We ran r2SCAN+rVV10 on NaCl-type rubidium hydride and found that its √⟨u²⟩ per Cartesian component for Rb at 298 K is 0.171 Å and its √⟨u²⟩ per Cartesian component for H at 298 K is 0.212 Å.

When alpha-terbium(III) sulfide is calculated with r2SCAN, the √⟨u²⟩ per Cartesian component for Tb at 298 K is 0.080 Å and the √⟨u²⟩ per Cartesian component for S at 298 K is 0.083 Å.

We ran r2SCAN+rVV10 on Cu2MoSe4 (space group No. 111) and found that its √⟨u²⟩ per Cartesian component for Cu at 298 K is 0.125 Å, its √⟨u²⟩ per Cartesian component for Mo at 298 K is 0.095 Å and its √⟨u²⟩ per Cartesian component for Se at 298 K is 0.119 Å.

When ilmenite-type MnO3Zn is calculated with r2SCAN+U, the √⟨u²⟩ per Cartesian component for Zn at 298 K is 0.077 Å, the √⟨u²⟩ per Cartesian component for Mn at 298 K is 0.057 Å and the √⟨u²⟩ per Cartesian component for O at 298 K is 0.072 Å.

We ran r2SCAN on BiCu2O2S2Y (space group No. 99) and found that its √⟨u²⟩ per Cartesian component for Y at 298 K is 0.079 Å, its √⟨u²⟩ per Cartesian component for Bi at 298 K is 0.081 Å, its √⟨u²⟩ per Cartesian component for Cu at 298 K is 0.143 Å, its √⟨u²⟩ per Cartesian component for O at 298 K is 0.081 Å and its √⟨u²⟩ per Cartesian component for S at 298 K is 0.095 Å.

When NiAl2O4 (space group P4122) is calculated with r2SCAN+U, the √⟨u²⟩ per Cartesian component for Ni at 298 K is 0.057 Å, the √⟨u²⟩ per Cartesian component for Al at 298 K is 0.056 Å and the √⟨u²⟩ per Cartesian component for O at 298 K is 0.062 Å.

We ran r2SCAN+rVV10 on spinel CdSc2Se4 and found that its √⟨u²⟩ per Cartesian component for Cd at 298 K is 0.115 Å, its √⟨u²⟩ per Cartesian component for Sc at 298 K is 0.108 Å and its √⟨u²⟩ per Cartesian component for Se at 298 K is 0.102 Å.

We ran r2SCAN on ClLi4N (space group No. 166) and found that its √⟨u²⟩ per Cartesian component for Li at 298 K is 0.129 Å, its √⟨u²⟩ per Cartesian component for N at 298 K is 0.090 Å and its √⟨u²⟩ per Cartesian component for Cl at 298 K is 0.115 Å.

When GeO8P2Pb (space group No. 15) is calculated with r2SCAN, the √⟨u²⟩ per Cartesian component for Pb at 298 K is 0.114 Å, the √⟨u²⟩ per Cartesian component for Ge at 298 K is 0.066 Å, the √⟨u²⟩ per Cartesian component for P at 298 K is 0.068 Å and the √⟨u²⟩ per Cartesian component for O at 298 K is 0.091 Å.

When MgCoSnO4 (space group Imma) is calculated with r2SCAN+U, the √⟨u²⟩ per Cartesian component for Mg at 298 K is 0.073 Å, the √⟨u²⟩ per Cartesian component for Co at 298 K is 0.071 Å, the √⟨u²⟩ per Cartesian component for Sn at 298 K is 0.060 Å and the √⟨u²⟩ per Cartesian component for O at 298 K is 0.074 Å.

We ran r2SCAN on Y6UO12 (space group R-3) and found that its √⟨u²⟩ per Cartesian component for Y at 298 K is 0.067 Å, its √⟨u²⟩ per Cartesian component for U at 298 K is 0.054 Å and its √⟨u²⟩ per Cartesian component for O at 298 K is 0.083 Å.

We ran r2SCAN on Al2BeN4Si (space group No. 121) and found that its √⟨u²⟩ per Cartesian component for Be at 298 K is 0.070 Å, its √⟨u²⟩ per Cartesian component for Al at 298 K is 0.053 Å, its √⟨u²⟩ per Cartesian component for Si at 298 K is 0.050 Å and its √⟨u²⟩ per Cartesian component for N at 298 K is 0.056 Å.

When Ag6SnTe4 (space group No. 42) is calculated with r2SCAN+rVV10, the √⟨u²⟩ per Cartesian component for Ag at 298 K is 0.175 Å, the √⟨u²⟩ per Cartesian component for Sn at 298 K is 0.164 Å and the √⟨u²⟩ per Cartesian component for Te at 298 K is 0.145 Å.

We ran r2SCAN on Cr3Cu2S8Ti (space group No. 166) and found that its √⟨u²⟩ per Cartesian component for Cu at 298 K is 0.093 Å, its √⟨u²⟩ per Cartesian component for Cr at 298 K is 0.080 Å, its √⟨u²⟩ per Cartesian component for Ti at 298 K is 0.108 Å and its √⟨u²⟩ per Cartesian component for S at 298 K is 0.082 Å.

When BrDyS (space group No. 59) is calculated with r2SCAN+rVV10, the √⟨u²⟩ per Cartesian component for Dy at 298 K is 0.107 Å, the √⟨u²⟩ per Cartesian component for S at 298 K is 0.107 Å and the √⟨u²⟩ per Cartesian component for Br at 298 K is 0.147 Å.

We ran r2SCAN on lanthanum oxyorthosilicate (space group No. 15) and found that its √⟨u²⟩ per Cartesian component for La at 298 K is 0.087 Å, its √⟨u²⟩ per Cartesian component for Si at 298 K is 0.081 Å and its √⟨u²⟩ per Cartesian component for O at 298 K is 0.113 Å.